DFT results

Sr2Ge3O8 (space group C2/m) / r2SCAN+rVV10 / formation energy -2.38 eV per atom
ZnV (space group P4/mmm, tetragonal) / r²SCAN / formation energy -0.15 eV per atom
Ga2Fe3Mn3 (space group P-4m2, tetragonal) / r²SCAN / formation energy -0.10 eV per atom
ThMg3 (space group P63/mmc) / r²SCAN / formation energy 0.03 eV per atom